DFT results

compound  symmetry  system  theory  remark  result
tetragonal Fe2ZnGa  P4/mmm  neutral v_Fe, 32-atom host supercell  PBEsol  -  density of states within about 0.4 eV of the Fermi level 0.733 states/eV per atom; spin polarisation near the Fermi level -56.05 %; net spin moment of the cell 31.07 μB; largest spin moment on one atom 2.242 μB
tetragonal TiPd14Sn  P4/mmm  neutral v_Pd (site 4 of 5), 32-atom host supercell  PBEsol  -  density of states within about 0.4 eV of the Fermi level 0.988 states/eV per atom
tetragonal Zr3Co2Zn  P4/mmm  neutral v_Zn, 24-atom host supercell  HSE06  -  spin polarisation near the Fermi level 39.36 %; largest spin moment on one atom 1.811 μB
tetragonal NaAuC2(110) slab  P4/mmm  5.3 Å thick film  r2SCAN+D3(BJ)  -  calculated smallest direct gap 2.212 eV
cubic Pt7Cu  Fm-3m  Bi_Cu, 1/4 substitution  rev-vdW-DF2  doubtful: it includes the strain energy of another functional's geometry  substitution energy 1.2 eV
triclinic Na3Sr3La3O2F16  P1  far configuration  HSE06  doubtful: the reference from which the result counts may be unsound  interaction energy of the pair (negative for attraction) -0.034 eV
orthorhombic Y3Ni2Si2  Immm  -  r²SCAN  -  volume 20 Å³/atom
orthorhombic In8GaBi2(010) slab  Immm  8.0 Å thick film  PBEsol  -  work function 4.0 eV